First-principles data

Within r2SCAN+rVV10, non-crystalline Si–La–Y–O–N (25.6 at.% Si, 6.6 at.% La, 6.6 at.% Y, 41.6 at.% O and 19.6 at.% N) (remark: a learned potential made the glass) is found to have a ρ of 3.912 g/cm3, an E of 104 GPa, a ⟨CN_cation⟩ of 4.92, an average bond length d$_{avg}$ of 2.035 angstrom and a ΔE$_f$ of -2.64 eV atom⁻¹.
Within r2SCAN+rVV10, amorphous Ti63Nb37 oxide (remark: a learned potential made the glass) is found to have a ρ of 4.217 g/cm3, an E of 98.1 GPa, a ⟨CN_cation⟩ of 5.70, an average bond length d$_{avg}$ of 1.957 angstrom and a ΔE$_f$ of -3.10 eV atom⁻¹.
Within r2SCAN+rVV10, non-crystalline Al–Mg–Zr–O (25.5 at.% Al, 8.5 at.% Mg, 6.5 at.% Zr and 59.6 at.% O) (remark: a learned potential made the glass) is found to have a ρ of 3.692 g/cm3, an E of 149 GPa, a ⟨CN_cation⟩ of 5.01, an average bond length d$_{avg}$ of 1.926 angstrom and a ΔE$_f$ of -3.25 eV atom⁻¹.
Within r2SCAN+rVV10, amorphous In45Si28Sn15W12 oxide (remark: a learned potential made the glass) is found to have a ρ of 5.639 g/cm3, an E of 87.8 GPa, a ⟨CN_cation⟩ of 5.12, an average bond length d$_{avg}$ of 1.986 angstrom and a ΔE$_f$ of -2.18 eV atom⁻¹.
Within a learned potential, non-crystalline GeAsTeSe (atomic ratio Ge:As:Te:Se = 7:27:54.1:11.9) is found to have a ρ of 5.187 g/cm3, a number of atoms per unit volume of 30.11 atoms/nm³ and a mean coordination number of 2.531.
non-crystalline Si–Ta–O (15.4 at.% Si, 15.4 at.% Ta and 69.2 at.% O) was studied in r2SCAN+rVV10 (remark: a learned potential made the glass), where its ρ equals 4.958 g/cm3, its E equals 76.5 GPa, its ⟨CN_cation⟩ equals 4.72, its average bond length d$_{avg}$ equals 1.805 angstrom and its ΔE$_f$ equals -2.98 eV atom⁻¹.
Within r²SCAN, a-FeCoP (atomic ratio Fe:Co:P = 52:28:20) (remark: a learned potential made the glass) is found to have a ρ of 7.447 g/cm3, a mean coordination number of 12.2, an average bond length d$_{avg}$ of 2.536 angstrom and a ΔE$_f$ of -0.132 eV atom⁻¹.
Within r2SCAN+rVV10, non-crystalline Si–Ca–Zr–O (20.2 at.% Si, 10.3 at.% Ca, 6.2 at.% Zr and 63.2 at.% O) (remark: a learned potential made the glass) is found to have a ρ of 3.101 g/cm3, an E of 74.8 GPa, a ⟨CN_cation⟩ of 4.94, an average bond length d$_{avg}$ of 2.005 angstrom and a ΔE$_f$ of -3.22 eV atom⁻¹.
amorphous Sb25As5Te45S25 was studied in r2SCAN+rVV10 (remark: a learned potential made the glass), where its ρ equals 5.168 g/cm3, its E equals 20.4 GPa, its mean coordination number equals 2.45, its average bond length d$_{avg}$ equals 2.692 angstrom and its ΔE$_f$ equals -0.0360 eV atom⁻¹.
Within r²SCAN, a-TaCuIrPt (atomic ratio Ta:Cu:Ir:Pt = 62:23:8:7) (remark: a learned potential made the glass) is found to have a ρ of 15.72 g/cm3, a mean coordination number of 12.5, an average bond length d$_{avg}$ of 2.866 angstrom and a ΔE$_f$ of -0.0525 eV atom⁻¹.
non-crystalline GaSbSe (atomic ratio Ga:Sb:Se = 13:9:78) was studied in r2SCAN+rVV10 (remark: a learned potential made the glass), where its ρ equals 4.633 g/cm3, its E equals 18.6 GPa, its average bond length d$_{avg}$ equals 2.456 angstrom and its ΔE$_f$ equals -0.184 eV atom⁻¹.
non-crystalline Al–Zr–Hf–Y–O–N (24.9 at.% Al, 11 at.% Zr, 4.2 at.% Hf, 2.1 at.% Y, 31.2 at.% O and 26.6 at.% N) was studied in r2SCAN+rVV10 (remark: a learned potential made the glass), where its ρ equals 4.828 g/cm3, its E equals 162 GPa, its ⟨CN_cation⟩ equals 4.95, its average bond length d$_{avg}$ equals 2.015 angstrom and its ΔE$_f$ equals -2.47 eV atom⁻¹.
Within a learned potential, non-crystalline Si–Ta–Y–O (11.6 at.% Si, 11 at.% Ta, 10.6 at.% Y and 66.7 at.% O) is found to have a ρ of 5.144 g/cm3, a number of atoms per unit volume of 71.58 atoms/nm³ and a ⟨CN_cation⟩ of 5.409.
Within r2SCAN+rVV10, non-crystalline Y–Sc–Zr–Hf–O (24.4 at.% Y, 8.1 at.% Sc, 3.5 at.% Zr, 2.7 at.% Hf and 61.2 at.% O) (remark: a learned potential made the glass) is found to have a ρ of 5.250 g/cm3, an E of 122 GPa, a ⟨CN_cation⟩ of 6.16, an average bond length d$_{avg}$ of 2.223 angstrom and a ΔE$_f$ of -3.80 eV atom⁻¹.
non-crystalline Sn–Ga–In–O (18.2 at.% Sn, 10.9 at.% Ga, 7.3 at.% In and 63.6 at.% O) was studied in r2SCAN+rVV10 (remark: a learned potential made the glass), where its ρ equals 6.310 g/cm3, its E equals 120 GPa, its ⟨CN_cation⟩ equals 5.48, its average bond length d$_{avg}$ equals 2.043 angstrom and its ΔE$_f$ equals -1.82 eV atom⁻¹.
a-Co0.37Ni0.33Ta0.05B0.25 was studied in r²SCAN (remark: a learned potential made the glass), where its ρ equals 9.009 g/cm3, its mean coordination number equals 12.0, its average bond length d$_{avg}$ equals 2.393 angstrom and its ΔE$_f$ equals -0.0668 eV atom⁻¹.
Within r²SCAN, a-CoHfB (atomic ratio Co:Hf:B = 74:18:8) (remark: a learned potential made the glass) is found to have a ρ of 10.41 g/cm3, a mean coordination number of 12.0, an average bond length d$_{avg}$ of 2.577 angstrom and a ΔE$_f$ of -0.0614 eV atom⁻¹.
non-crystalline Al–Si–O–N (20.9 at.% Al, 17.8 at.% Si, 49.6 at.% O and 11.6 at.% N) was studied in r2SCAN+rVV10 (remark: a learned potential made the glass), where its ρ equals 2.820 g/cm3, its E equals 126 GPa, its ⟨CN_cation⟩ equals 4.22, its average bond length d$_{avg}$ equals 1.753 angstrom and its ΔE$_f$ equals -2.66 eV atom⁻¹.
Within r2SCAN+rVV10, amorphous Si67Al33 oxynitride with 56% N (remark: a learned potential made the glass) is found to have a ρ of 2.939 g/cm3, an E of 186 GPa, a ⟨CN_cation⟩ of 4.08, an average bond length d$_{avg}$ of 1.754 angstrom and a ΔE$_f$ of -1.91 eV atom⁻¹.
non-crystalline Zn–Ga–Si–In–O (22.2 at.% Zn, 9.4 at.% Ga, 8.5 at.% Si, 2.6 at.% In and 57.3 at.% O) was studied in r2SCAN+rVV10 (remark: a learned potential made the glass), where its ρ equals 4.758 g/cm3, its E equals 89.7 GPa, its ⟨CN_cation⟩ equals 4.33, its average bond length d$_{avg}$ equals 1.912 angstrom and its ΔE$_f$ equals -2.03 eV atom⁻¹.
Within r2SCAN+rVV10, non-crystalline Hf–Si–Al–O–N (21.2 at.% Hf, 11 at.% Si, 4.4 at.% Al, 48.2 at.% O and 15.2 at.% N) (remark: a learned potential made the glass) is found to have a ρ of 6.912 g/cm3, an E of 138 GPa, a ⟨CN_cation⟩ of 5.26, an average bond length d$_{avg}$ of 1.992 angstrom and a ΔE$_f$ of -2.89 eV atom⁻¹.
Within r2SCAN+rVV10, amorphous As45Te35Se15S5 (remark: a learned potential made the glass) is found to have a ρ of 4.962 g/cm3, an E of 17.0 GPa, a mean coordination number of 2.50, an average bond length d$_{avg}$ of 2.558 angstrom and a ΔE$_f$ of 0.0672 eV atom⁻¹.
Within r2SCAN+rVV10, non-crystalline Si–Al–Mg–O (25.7 at.% Si, 7.7 at.% Al, 1.8 at.% Mg and 64.8 at.% O) (remark: a learned potential made the glass) is found to have a ρ of 2.359 g/cm3, an E of 73.8 GPa, a ⟨CN_cation⟩ of 4.06, an average bond length d$_{avg}$ of 1.677 angstrom and a ΔE$_f$ of -2.99 eV atom⁻¹.
non-crystalline Ta–W–Ba–Ti–O (10 at.% Ta, 9.4 at.% W, 5.8 at.% Ba, 5.2 at.% Ti and 69.6 at.% O) was studied in r2SCAN+rVV10 (remark: a learned potential made the glass), where its ρ equals 5.982 g/cm3, its E equals 50.5 GPa, its ⟨CN_cation⟩ equals 5.81, its average bond length d$_{avg}$ equals 2.139 angstrom and its ΔE$_f$ equals -2.86 eV atom⁻¹.